* OH* → H* + O* on Al/Ru-terminated RuAl(110): RPBE//rev-vdW-DF2 (remark: not checked against measurements) reaction energy relative to isolated adsorbed species, without coadsorbate interactions -0.53 eV
* SiH4* + F* → SiH3* + HF* on the Si-terminated HfSi(210) surface (b < c < a): optB88-vdW//rev-vdW-DF2 (remark: not checked against measurements) reaction energy relative to isolated adsorbed species, without coadsorbate interactions 1.48 eV
* the reaction SiH2I2* → SiHI2* + H* on Si-terminated NbSi2(10-12) precovered with 7.8 CH3 per nm², 1.53 nm² cell: rev-vdW-DF2 (remark: not checked against measurements; the surface itself rearranges; an adsorbed state may be short-lived; it may split as it lands; the layer rearranges into a higher form than its reference, and a lower one may exist; an adsorbate has partly split; may include a further rebuilding of the surface) reaction energy relative to isolated adsorbed species, without coadsorbate interactions -0.53 eV
* H-terminated GaN(0001) apart from the reaction site, reaction NH3(g) + C2H5* → NH2* + C2H6(g) (exchange with a surface group; the molecule's H atom bonds to the surface group's C atom, and the rest of the molecule stays on the surface) at a surface Ga atom, three-quarters of the surface atoms H-terminated, an adjacent Ga among them, A = 1.05 nm² per cell: HSE06-D3(BJ)//r2SCAN+rVV10 (remark: not checked against measurements) reaction energy ΔE, separated reactants → adsorbed products (before desorption) -0.67 eV, energy required to desorb the gaseous product 0.08 eV
* surface reaction CH3NH2_ads → CH3_ads + NH2_ads on NiAl(100), Al termination: RPBE//rev-vdW-DF2 (remark: not checked against measurements) reaction energy relative to isolated adsorbed species, without coadsorbate interactions -1.53 eV
* otherwise H-terminated Si(001)-(2×1), reaction Ge2H5* + H* → GeH2* + GeH4(g) (elimination from an adsorbed fragment; the group's GeH3 leaves with the other site's H, and its Ge atom bonds to that site) at the two atoms of one dimer (Ge-Ge2H5 and Ge-H), cell area 2.36 nm²: rev-vdW-DF2//r2SCAN+rVV10 (remark: not checked against measurements; other bonds change too) ΔE_rxn (to separated products) 1.41 eV, E_adsorbed products − E_reactants, before desorption 1.18 eV, ΔE_des (gaseous product) 0.24 eV
* the reaction H2* → 2 H* on Si-terminated TaSi2(10-12) precovered with 5.2 Cl per nm², 1.53 nm² cell: RPBE//rev-vdW-DF2 (remark: not checked against measurements) reaction energy relative to isolated adsorbed species, without coadsorbate interactions -0.41 eV
* hydrogenated silicon-rich silicon nitride (SRN, a-SiN:H, H atomic fraction 13%) represented by Si52N56H16, reaction Si-Si + NH3 → Si-NH2 + H-Si of one molecule with one Si-Si bond, selected typical bond: 2.34 Å, target Si coordination: 3 N and 1 Si, leaving Si coordination: 2 N and 2 Si, angles to the bond at the leaving atom: 98°, 118°, 121°: r2SCAN on r2SCAN+rVV10 geometries (remark: the same calculation in r2SCAN+rVV10 missed its lab check on reaction energies; the glass is a bond-switching model; other bonds change too) reaction energy relative to the gas-phase molecule and the pristine glass (negative = exothermic) 1.33 eV
* Ni(CH2CHCH2)2* → Ni(CH2CHCH2)* + CH2CHCH2* on Ni-terminated δ-Ni2Si(100) (b < a < c): rev-vdW-DF2 (remark: this method puts whole depositions too far uphill) reaction energy relative to isolated adsorbed species, without coadsorbate interactions -0.34 eV
* borophosphosilicate glass with three B and two P to 14 Si (modelled as Si28B6P4O75), reaction Si-O + CH3OH → Si-OCH3 + H-O of one molecule with one Si-O bond, at one 1.64 Å bond picked for a low product, with the attacked Si bonded to 4 O, and the leaving O to 1 P and 1 Si at an angle of 137° to the bond: r2SCAN on r2SCAN+rVV10 geometries (remark: the same calculation in r2SCAN+rVV10 missed its lab check on reaction energies; the glass is a bond-switching model) reaction energy relative to the gas-phase molecule and the pristine glass (negative = exothermic) -0.35 eV
* the reaction W(C6H6)2* + O* → W(C6H6)* + cyclo[CH(O)CHCHCHCHCH]* on W(110): r2SCAN+rVV10//rev-vdW-DF2 (remark: this method puts whole depositions too far uphill; an adsorbate's ring lies on the surface, and has nearly left its metal) reaction energy relative to isolated adsorbed species, without coadsorbate interactions -2.86 eV
* the reaction HCOOH* → CHOH* + O* on Ru(0001) precovered with 1.3 hfac per nm², 1.59 nm² cell, hfac: hexafluoroacetylacetonate: r2SCAN+rVV10//rev-vdW-DF2 (remark: not checked against measurements; an adsorbed state may be short-lived) reaction energy relative to isolated adsorbed species, without coadsorbate interactions -0.63 eV
* CH3Br* dissociation to CH3* + Br* on the (110) face of Al-terminated D0₂₃ (ZrAl3-type) ZrAl3: r2SCAN+rVV10//rev-vdW-DF2 (remark: not checked against measurements) reaction energy relative to isolated adsorbed species, without coadsorbate interactions -2.12 eV
* bond cleavage in adsorbed SiIN(C(CH3)(NCH(CH3)2))(CH(CH3)2) yielding the adsorbates SiN(C(CH3)(NCH(CH3)2))(CH(CH3)2) and I on CoSi2(110) with mixed Co/Si termination: r2SCAN+rVV10//rev-vdW-DF2 (remark: not checked against measurements) reaction energy relative to isolated adsorbed species, without coadsorbate interactions -1.13 eV
* Al(CH3)2Cl* → Al(CH3)2* + Cl* step on the (001) face of Al/Cu-terminated η2-CuAl, indexed with b < c < a: rev-vdW-DF2 (remark: this method puts whole depositions too far uphill) reaction energy relative to isolated adsorbed species, without coadsorbate interactions 0.17 eV
* the reaction SiCl2I* → SiClI* + Cl* on Sc/Si-terminated ScSi(010) (axes c < a < b): r2SCAN+rVV10//rev-vdW-DF2 (remark: not checked against measurements) reaction energy relative to isolated adsorbed species, without coadsorbate interactions -0.99 eV
* surface step Ir(hfac)* + H* → Ir* + Hhfac* on Ir(111), Hhfac: hexafluoroacetylacetone (enol), hfac: hexafluoroacetylacetonate: optB88-vdW//rev-vdW-DF2 (remark: this method puts whole depositions too far uphill) reaction energy relative to isolated adsorbed species, without coadsorbate interactions 0.52 eV
* reaction Al(CH3)2Cl2* + Cu* → Al(CH3)Cl2* + Cu(CH3)* on Al/Cu-terminated θ-CuAl2(101): rev-vdW-DF2 (remark: this method puts whole depositions too far uphill) reaction energy relative to isolated adsorbed species, without coadsorbate interactions -0.12 eV
* bare GaAs(110) slab, etch step F2(g) → F (on 1 As) + F (on 1 Ga) (F2 breaking its F-F bond), cell area 1.35 nm²: RPBE//r2SCAN+rVV10 (remark: not checked against measurements) energy of the product state with respect to the non-interacting reactants -5.53 eV
* vitreous Ga2O3, reaction Ga-O + NH3 → Ga-NH2 + H-O of one molecule with one Ga-O bond, attack on Ga bonded to 4 O, cleaving one typical 1.88 Å bond to O that links 3 Ga, at 123° and 136° to that bond: r2SCAN+rVV10 (remark: this method missed its lab check on reaction energies; a learned potential made the glass; other bonds change too; the search is unsure in glasses with a metal; the attacked bond doesn't fully break) reaction energy relative to the gas-phase molecule and the pristine glass (negative = exothermic) 0.38 eV
* conversion of adsorbed CH3CH2OH to adsorbed CH2CH2OH plus adsorbed hydrogen on Rh(111) covered beforehand by 1.3 hfac per nm², 1.57 nm² cell, hfac: hexafluoroacetylacetonate: rev-vdW-DF2 (remark: not checked against measurements) reaction energy relative to isolated adsorbed species, without coadsorbate interactions 0.09 eV
* reaction Ni(tmeda)Cl2* + AlH(CH3)2* → Ni(tmeda)Cl* + AlH(CH3)2Cl* on Al-terminated Ni2Al3(10-11), tmeda: tetramethylethylenediamine: r2SCAN+rVV10//rev-vdW-DF2 (remark: this method puts whole depositions too far uphill) reaction energy relative to isolated adsorbed species, without coadsorbate interactions -0.52 eV
* (2×1)-reconstructed Si(100) surface with each dimer atom capped by a single H, etch step (*Si)2(*SiH)SiF + HF(g) + H2O(g) → (*Si)(*SiH)SiF2 + *SiH + H2O(g) (HF breaking the Si-Si back bond, with H2O as the proton's relay; doped with As; As in place of a subsurface Si, two bonds from the site), cell area 1.18 nm²: HSE06-D3(BJ)//r2SCAN+rVV10 (remark: not checked against measurements; a state is metallic, and so sensitive to the k-mesh; for very heavy doping, and the dopant's effect is uncertain by about 0.1 eV; its electronic state is in doubt) E_rxn (non-interacting products minus non-interacting reactants) -0.52 eV, energy of the adsorbed products relative to the separated reactants -0.90 eV, E_des of the gaseous product 0.38 eV
* amorphous Si3N4 with surface concentrations [F] = 4.3 nm⁻² and [NH] = 4.3 nm⁻², etch step (*N)2(*NH)SiF + HF(g) + H2O(g) → (*N)(*NH)SiF2 + *NH + H2O(g) (HF breaking the Si-N back bond (to *N), with H2O as the proton's relay), central Si with r(Si–F) = 1.59 Å and r(Si–N) = 1.69, 1.80, 1.84 Å before reaction, scissile bond 1.80 Å, A_cell = 1.16 nm²: r2SCAN+rVV10 (remark: not checked against measurements; its edge-sharing tetrahedra may be unusually reactive; one patch of a glass that a learned potential made; one site of one small amorphous model; the surface is metastable, as it has a lower form) energy of the adsorbed products relative to the separated reactants -0.92 eV
* amorphous SiO2 surface bearing 4.1 OH per square nanometre, etch step (*O)3SiF + HF(g) + NH3(g) → (*O)2SiF2 + *OH + NH3(g) (HF breaking the Si-O back bond, with NH3 as the proton's relay), initial bond lengths at one Si site: Si–F 1.59 Å, Si–O 1.60, 1.63, 1.63 Å, cell area 1.45 nm²: ωB97M-V//r2SCAN+rVV10 with a CCSD(T) cluster correction (remark: not checked against measurements; one patch of a glass that a learned potential made; one site of one small amorphous model; the reference surface relaxed to a lower form; the surface is metastable, as it has a lower form) energy of the separated products relative to the separated reactants -1.01 eV, reaction energy before product desorption, relative to the separated reactants -1.68 eV
* fluorinated (111)-oriented slab of bixbyite In2O3 with 3.4 × 10¹⁴ fluorine atoms per cm², ligand transfer F* + Al(C2H5)3 → C2H5* + AlF(C2H5)2, which hands C2H5 to a top In atom (originally bonded to 3 O and 3 F), 1.78 nm² supercell: rev-vdW-DF2//r2SCAN+rVV10 (remark: not checked against measurements) energy of the separated products relative to the separated reactants -0.27 eV, reaction energy before product desorption, relative to the separated reactants -2.31 eV, E_des(product) 2.04 eV
* hydroxylated hexagonal La2O3(0001) surface with 10.0 OH/nm², reaction OH* + HCOOH → O2CH* + H2O (surface group's replacement), 1.20 nm² supercell: HSE06-D3(BJ)//r2SCAN+rVV10 (remark: not checked against measurements) E_rxn at the most stable site found (separated products vs. separated reactants) -1.01 eV
* cleavage of AlH(CH3)2* into Al(CH3)2* + H* on an Al3Ti(110) slab terminated by Al and pre-covered by 3.6 CH3CH(CH3)O per nm², supercell area of 1.4 nm²: r2SCAN+rVV10//rev-vdW-DF2 (remark: this method puts whole depositions too far uphill; the layer rearranges into a higher form than its reference, and a lower one may exist; an adsorbed state may be short-lived) reaction energy relative to isolated adsorbed species, without coadsorbate interactions -0.94 eV
* CHCHCHCHCO* → CCHCHCHCO* + H* on Pt(111): r2SCAN+rVV10//rev-vdW-DF2 (remark: not checked against measurements) reaction energy relative to isolated adsorbed species, without coadsorbate interactions -0.19 eV
* surface reaction Ta(CH3O)2(NH2)(ads) → Ta(CH3OH)(CH3O)(NH)(ads) on N-terminated ε-TaN(10-11): RPBE//rev-vdW-DF2 (remark: this method puts whole depositions too far uphill) reaction energy relative to isolated adsorbed species, without coadsorbate interactions 1.01 eV
* bare GaP(110), etch step COF2(g) → COF (on 1 P) + F (on 1 Ga) (COF2 breaking its C-F bond), 1.25 nm² cell: ωB97M-V//r2SCAN+rVV10 (remark: not checked against measurements) reaction energy ΔEr from the isolated reactants to the product -1.21 eV
* SiH3Cl* dissociating to SiH2Cl* + H* on Co/Si-terminated CoSi(100) at 1.3 iPr-amd/nm², 1.56 nm² cell, iPr-amd: N,N'-diisopropylacetamidinate: rev-vdW-DF2 (remark: not checked against measurements; it may split as it lands) reaction energy relative to isolated adsorbed species, without coadsorbate interactions -0.29 eV